DFT results

Calculations on the reaction AsH3(g) → AsH2* + H* (dissociative adsorption; AsH2 goes to the Ga atom and H to the Bi atom) at two bonded surface atoms (bare Ga and bare Bi) on clean GaAs(110) surface (1.35 nm² surface cell) with r²SCAN+rVV10 yield a R(As-Ga) in the transition-state geometry, new bond of 2.59 Å, a R(H-Bi) in the transition-state geometry, new bond of 2.22 Å, a TS bond length of the As–H bond that is cleaved of 2.09 Å and a lower bound on the imaginary frequency of the transition state of 548 1/cm.